First-principles data

Cu2HgSiS2TeSe (space group P1) was studied in PET-OMAD-S (machine-learned potential), where its V/N equals 21.5 Å3/atom.